First-principles data

We ran PBEsol on Hg2Mg5S7 (I-4m2) and found that its compression modulus is 58 GPa. We ran PBEsol on yttrium dicarbide (YC2) (C2/c) and found that its density is 4.605 g/cc, its mean NN distance is 1.657 Å, its unit-cell edge length a is 6.216 Å, its b-axis length is 4.060 Å, its unit-cell parameter c is 6.673 Å and its ∠(a, c) of the conventional cell is 104.7 °. When YC2 (tetragonal, I4/mmm) is measured, the density is 4.53 g/cm³. We ran PET-OMAD-S (machine-learned potential) on Ta2Se3 (P21/m) (-1.5% biaxial strain in the (100) plane) and found that its strain energy Es is 4.505 meV atom⁻¹ and its mean in-plane stress σ∥ (positive = tensile) is -2.580 GPa. We ran rSCAN on ordered Mg0.5Hg0.5Te (Pmn21) (+1.5% uniaxial strain along [010]) and found that its mean atomic volume is 34.9 Å³ per atom. When RbIrSbO6 (P312) (+5.4% shear strain between [11-20] and [0001]) is calculated with PBEsol, the total magnetic moment per atom is 0.16 μB/atom. When Sc2AuS (Cmcm) (on the lattice of Sc2CuS) is calculated with PBEsol, the electronic DOS in a window of about ±0.2 eV centered on the Fermi energy is 0.458 states/eV per atom. We ran BLYP on Co6In2SnSb (P-6m2) and found that its electronic DOS in a window of about ±0.2 eV centered on the Fermi energy is 1.569 states/eV per atom, its spin polarization near EF is -59.17 % and its largest on-site spin moment is 1.215 Bohr magnetons. When CoNiSi2 (Pmn21) (+5.4% shear strain between [010] and [001]) is calculated with PBEsol, the calculated band-gap energy is 0.00 eV.